Calculated properties

Within HSE06, a Sr dopant on an Al site in monoclinic Al₇InN₈ (Cm) (ordered compound, not a random alloy, Wyckoff site 2a, 4 × N at d_avg = 1.91 Å) is found to have a minimum Sr–N interatomic distance in charge state +1 of 2.32 Å, an off-center displacement of Sr (charge state +1) of 0.14 Å, a minimum Sr–N interatomic distance in charge state 0 of 2.33 Å, an off-center displacement of Sr (charge state 0) of 0.13 Å, a minimum Sr–N interatomic distance in charge state -1 of 2.31 Å and an off-center displacement of Sr (charge state -1) of 0.06 Å.

A Sr dopant on a Si site in orthorhombic CN₄Si₂ (Aea2) was studied in r²SCAN (remark: this charge state isn't settled), where its minimum Sr–N interatomic distance in charge state -2 equals 2.38 Å and its off-center displacement of Sr (charge state -2) equals 1.18 Å.